CaHf₄Ir₅ intermetallic in P4/mmm by r2SCAN => ρλ along the worst axis 16.9 ×10⁻¹⁶ Ω m²
TaNb₄Au intermetallic in P2/m by r2SCAN => ratio of absorption cross-section to particle volume for a small sphere suspended in water at wavelengths of 400 to 700 nm 13 μm²/μm³, ratio of absorption cross-section to particle volume for a small sphere suspended in water at wavelengths of 700 to 1350 nm 3.3 μm²/μm³
Mn3Pt12In in P4/mmm by r2SCAN => DOS at the Fermi level (SOC included) 0.76 per eV per atom
YNiBi2 in P4/nmm by r2SCAN => average interband dielectric loss factor ε″ over the 800–2500 nm band 35
Rh₂Ga₉ intermetallic in Pc by r2SCAN => Bader volume averaged over Rh sites 18.5 Å^3, Bader volume averaged over Ga sites 15.8 Å^3
sodium lithium cadmium iodide Na₃Li₃CdI₈ in R-3m by r2SCAN+rVV10 => Cd quadrupolar asymmetry parameter ηQ 0.00
Ca2Ru2Si2C in C2/m by r2SCAN => reflectance at a wavelength of 450 nm 46 %, reflectance at a wavelength of 550 nm 42 %, reflectance at a wavelength of 633 nm 43 %, reflectance at a wavelength of 650 nm 43 %
ordered Ba₀.₃₇₅Sr₀.₅Ca₀.₁₂₅ in Immm by r2SCAN => magnetization M 0.00 μB/atom
Cs2GeI2Br2 in I4/mmm by r2SCAN+rVV10 => electron eff. mass (ab plane) 0.12 mₑ, conduction-band effective mass along c 50 mₑ
C11H9AuCl3N in P-1 by r2SCAN+rVV10 => electron effective mass at 18° from [11−1] 19 mₑ, electron effective mass at 4° from [1−11] 45 mₑ
BaNi₂ intermetallic in P2₁/m by r2SCAN+rVV10 => Fermi-level DOS projected onto Ba 5d orbitals (per eV per Ba atom) 0.52, Fermi-level DOS projected onto Ni 3d orbitals (per eV per Ni atom) 0.86
MnNi6Ga in P4/mmm by r2SCAN => volume per atom 11.1 Å^3/atom